Simulation summary

With DFT-PBEsol, we obtain for tetragonal Mn<sub>2</sub>Ir<sub>4</sub>InAl [P4/mmm, tetragonal] a net magnetic moment μ of 1.01 Bohr magnetons per atom.

Calculations on orthorhombic Cu<sub>2</sub>CdSnSe<sub>3</sub>Te [Aem2, orthorhombic] with PET-OMAD-S (machine-learned potential) yield a formation enthalpy of -0.29 eV/atom.

With optPBE-vdW, we obtain for rhombohedral BaPdAgGa [R3m, rhombohedral] an average DOS within approximately ±0.2 eV of the Fermi level of 0.568 states/eV per atom and a mean Fermi speed of 5.294 10⁵ m/s.

With PBEsol+U, we obtain for orthorhombic VTe [Cmcm, orthorhombic] (under biaxial strain of +2% in the (001) plane, other dimensions fixed) a net magnetic moment μ of 0.00 Bohr magnetons per atom.

With DFT-r2SCAN, we obtain for Pb3CdSe2Te2 [R-3m] (+1.5% biaxial strain in the (11-20) plane, other dimensions held) a hole effective mass (harmonic mean over directions) of 0.351 m_e, a strain energy of 4.121 meV/atom and a mean in-plane stress (negative in compression) of 1.485 GPa.

Calculations on orthorhombic Mg<sub>4</sub>La<sub>4</sub>BiP<sub>3</sub>O<sub>2</sub> [Amm2, orthorhombic] with MACE-MPA-0 (machine-learned potential) (remark: without LO-TO splitting) yield a highest-frequency Γ mode without LO–TO splitting of 352 cm-1.

With DFT-r2SCAN, we obtain for Mg8TiSi3S16 [Pm] a formation enthalpy of -1.39 eV/atom.

With PET-MAD-S 1.6 (machine-learned potential), we obtain for rhombohedral RbNa<sub>2</sub>P [R3m, rhombohedral] a frequency of the lowest Γ-point optical mode (negative values denote imaginary frequencies) of 55.20 cm-1.